Simulation summary

At the r²SCAN level, Pd6GeSb (P4/mmm) shows a real part of the dielectric constant at a wavelength of 633 nm of -5.7 and a dielectric loss factor ε″ at 633 nm wavelength of 42.